LaMgPd$_2$Si (space group I-4m2) | TM | volume: 19.4 Å³/atom